compound, symmetry, system, functional, remark, result
AuMnHf2, #123, on the lattice of Hf2MoAu, HSE06, without LO-TO splitting, highest zone-center phonon 220 cm⁻¹
LiNbO3-type ZnGeO3, #161, -, DD-r2SCANH, -, calculated band gap 4.7 eV
TiAl5, P6322, -, r2SCAN, -, volume 16 Å³ per atom
ordered In0.8Al0.2N, #119, -, PBEsol, doubtful: the gap is so narrow that the bands may be crossed or inverted, calculated smallest direct gap 0.072 eV
HfN, P63/mmc, on the lattice of NbN, r2SCAN-L, -, density of states within about 0.2 eV of the Fermi level 0.316 states/eV per atom; mean Fermi velocity 5.293 10⁵ m/s
InTa3, #123, -, LDA, -, density of states within about 0.2 eV of the Fermi level 0.564 states/eV per atom; mean Fermi velocity 3.754 10⁵ m/s
AlB4N5, #119, -1% uniaxial strain along [110], GFN1-xTB (tight binding), -, "energy relative to the unstrained cell 0.994 meV/atom; uniaxial stress, positive in tension -4.593 GPa"
AlPtSc, #189, on the lattice of ScPtGa, r2SCAN+SOC, -, density of states within about 0.2 eV of the Fermi level 0.586 states/eV per atom
InNi6Ta, #123, -, HSE06, -, density of states within about 0.2 eV of the Fermi level 0.114 states/eV per atom
YNa2SbO4, #10, -, optB86b-vdW, -, formation energy -2.2 eV per atom
LuInSe2, R3m, +1% biaxial strain in the (0001) plane, HSE06, -, lowest optical phonon at the zone centre (negative if imaginary) 38.40 cm⁻¹
GaIn2Sb3, #119, -, PBEsol, -, volume 33 Å³ per atom